{"formula": "Fe6GaSn", "sg": "P-6m2", "case": "spins ferromagnetic", "xc": "PBE", "remark": "doubtful: it includes the strain energy of another functional's geometry", "enthalpy of formation [eV/atom]": 0.00}
{"formula": "Pt2Ga", "sg": "P-62m", "xc": "r²SCAN", "enthalpy of formation [eV/atom]": -0.49}
{"formula": "HfTiWN3", "sg": "P3m1", "xc": "PW91", "computed band gap Eg [eV]": 0.00}
{"formula": "YAgSTe", "sg": "Pmm2", "case": "(001) biaxial strain, ε = -1%", "xc": "PET-OMat-S+D3(BJ) (machine-learned potential)", "energy relative to the unstrained structure [meV per atom]": 1.351, "mean in-plane normal stress in the tension-positive convention [GPa]": -0.879}
{"formula": "TaMo3SeTe7", "sg": "P3m1", "xc": "rev-vdW-DF2", "average volume per atom [Å^3/atom]": 25.0}
{"formula": "CrPdOSe", "sg": "Pm", "case": "+3% strain along [100], no Poisson relaxation", "xc": "PBEsol", "D(E) averaged from about 0.4 eV below to about 0.4 eV above EF [states/eV per atom]": 0.601, "largest local spin magnetic moment μ_spin [μ_B]": 2.714}
{"formula": "Pb2ZrFeO6", "sg": "Fm-3m", "xc": "PBE", "enthalpy of formation [eV/atom]": -1.77}
{"formula": "TaNbMo4P6", "sg": "Cm", "case": "-3% biaxial strain in the (100) plane", "xc": "PBE", "remark": "doubtful: the average over energy may be far from the value at the Fermi level itself, and can even change the other way", "D(E) averaged from about 0.4 eV below to about 0.4 eV above EF [states/eV per atom]": 0.432}
{"formula": "Ag2PdAl", "sg": "P3m1", "case": "at 2.5 GPa", "xc": "r²SCAN", "D(E) averaged from about 0.2 eV below to about 0.2 eV above EF [states/eV per atom]": 0.348}
{"formula": "WMoP2Cl2", "sg": "P-6m2", "case": "at 1.5 GPa", "xc": "PBE", "D(E) averaged from about 0.2 eV below to about 0.2 eV above EF [states/eV per atom]": 0.669}
{"formula": "lithium hexafluoroaurate (LiAuF6)", "sg": "R-3", "case": "(0001) biaxial strain, ε = -0.8%", "xc": "r²SCAN", "energy relative to the unstrained structure [meV per atom]": 0.169, "mean in-plane normal stress in the tension-positive convention [GPa]": -0.296}
{"formula": "Li2TaNbO6", "sg": "R3", "xc": "PBEsol", "hole eff. mass (directional harmonic avg.) [m₀]": 2.063}